Calculations on bilayer InSe (parallel orientation) at sliding coordinate 0.5 (0 = AbbA BccB, 1 = AbbA CaaC) (compressed along the stacking direction at 4 GPa, stacking written bottom first, anions in caps) with optB86b-vdW (remark: not checked against measurements; sensitive to the choice of valence shells) yield an energy (enthalpy) relative to AbbA BccB stacking of 67.13 meV per unit cell and an interlayer spacing d (between the facing atomic planes) of 2.685 Å.